Formula & Symmetry & Case & expt. & Functional & Result \\
\hline
triclinic GeN$_4$Si$_2$ & P1 & neutral V$_\text{Si}$ defect (site 8 of 8), 28-atom supercell, elemental reference states & - & PET-OMat-S (machine-learned potential) & ΔE$_f$ 11.45 eV \\
chalcopyrite AgInS2 & I-42d & (110) surface, 8.4 Å film & bulk AgInS2 (chalcopyrite, I-42d): band gap = 1.9 eV (direct, at unspecified low temperature, electroreflectance) & DFT-LDA & theoretical E$_{gap}$ 1.25 eV \\